Calculations on Fr5IrO6 [C2/m] with r2SCAN yield a magnetic moment per atom of 0.2 μB per atom.
Calculations on CsMnP [P4/nmm, No. 129] with r2SCAN+rVV10 yield a magnetic moment per atom of 0.0 μB per atom.